## MnMoN<sub>2</sub> [P6<sub>3</sub>/mmc, #194]
r2SCAN results
B<sub>0</sub>: 261 GPa

## Mg3Se2S [Cc]
r2SCAN results
B<sub>0</sub>: 53 GPa

## Ag<sub>2</sub>BeSiSe<sub>4</sub> [I-4, #82]
r²SCAN+rVV10 results
B<sub>0</sub>: 64 GPa

## Bi2(SeO3)3 [P21/c]
r²SCAN+rVV10 results
B<sub>0</sub>: 38 GPa

## BaIn2Te4 [Cccm]
r2SCAN results
B<sub>0</sub>: 21 GPa

## Hf<sub>2</sub>NbSi<sub>2</sub> [P4/mbm, #127]
r2SCAN results
B<sub>0</sub>: 168 GPa

## Li<sub>4</sub>OsO<sub>5</sub> [I4/m, #87]
r2SCAN results
B<sub>0</sub>: 91 GPa

## Sc<sub>2</sub>Ti<sub>6</sub>O [P-3m1, #164]
r2SCAN results
B<sub>0</sub>: 107 GPa

## MoCr<sub>2</sub>B<sub>4</sub> [Immm, #71]
r2SCAN results
B<sub>0</sub>: 253 GPa

## Pd<sub>2</sub>BiTe [P-6m2, #187]
r²SCAN+rVV10 results
B<sub>0</sub>: 108 GPa

## Hg<sub>2</sub>Sn<sub>2</sub>Sb<sub>3</sub>P [C2, #5]
r²SCAN+rVV10 results
B<sub>0</sub>: 48 GPa

## SrMnAsF [P4/nmm, #129]
r2SCAN results
B<sub>0</sub>: 58 GPa

## rock-salt LiCl [Fm-3m]
r2SCAN results
B<sub>0</sub>: 35 GPa
expt.: bulk modulus 31.5 GPa (single crystal, 298 K, single-crystal elastic constants)

## YPt<sub>7</sub>Ge<sub>2</sub> [I4/mmm, #139]
r2SCAN results
B<sub>0</sub>: 194 GPa

## MgZrAl<sub>2</sub> [P4/mmm, #123]
r2SCAN results
B<sub>0</sub>: 93 GPa

## Hf<sub>3</sub>AlC [Pm-3m, #221]
r2SCAN results
B<sub>0</sub>: 156 GPa

## YInS3 [Pnma]
r2SCAN results
B<sub>0</sub>: 77 GPa

## spinel CuCr<sub>2</sub>Te<sub>4</sub>
r2SCAN results
B<sub>0</sub>: 61 GPa

## Cu2HgIn2S5 [C2]
r2SCAN results
B<sub>0</sub>: 69 GPa

## CdSiAsP [Cc]
r²SCAN+rVV10 results
B<sub>0</sub>: 78 GPa

## BiCuP<sub>2</sub>S<sub>6</sub> [R-3, #148]
r²SCAN+rVV10 results
B<sub>0</sub>: 29 GPa

## scheelite ErCrO<sub>4</sub>
r²SCAN+U results
B<sub>0</sub>: 166 GPa

## LiInS<sub>2</sub> [Pna2<sub>1</sub>, #33]
r2SCAN results
B<sub>0</sub>: 40 GPa

## TlAs [P63mc]
r2SCAN results
B<sub>0</sub>: 45 GPa